First-principles data

We ran r2SCAN+rVV10 on a surface Si atom (bonded to 4 O, and to 2 N of the adsorbate; 1.2 Å below the adsorbate-free surface's top heavy atom) beside intact adsorbed Ta(NMe2)5 on dried a-SiO2 slab with a free OH coverage of 1.4 nm⁻² and strained Si exposed at the surface (adsorption density 0.69 nm⁻²) (remark: one small patch, and a learned potential made the glass; the surface is metastable, as it has a lower form; at best metastable, as a reacted form is lower) and found that its minimum Si–O bond length is 1.71 Å, its longest Si–O bond length is 1.97 Å, its shortest Si–N bond length to the adsorbate is 2.00 Å and its Si-N bond length to adsorbate (max) is 2.03 Å.